half-Heusler titanium cobalt antimonide, C incorporated on the Sb sublattice (C_Sb), in the growth that favours it most | r²SCAN with HSE06 band edges | formation energy with Fermi level in mid gap 4.76 eV
burpalite (ZrCaNa₂Si₂O₇F₂), S incorporated on the F sublattice (S_F), site 4e at 0.37 0.13 0.99, in the growth that favours it most | r²SCAN with HSE06 band edges (remark: further charges may be stable) | formation energy with Fermi level in mid gap 2.11 eV
Zn2Si2AsP3 (C2), Si on Zn's site, in the growth that favours it most | r²SCAN with HSE06 band edges | formation energy with Fermi level in mid gap 1.22 eV
ScCuSrS₃ (Cmcm, no. 63), H interstitial (Hᵢ), in the growth that favours it most | r²SCAN with HSE06 band edges | formation energy with Fermi level in mid gap 1.70 eV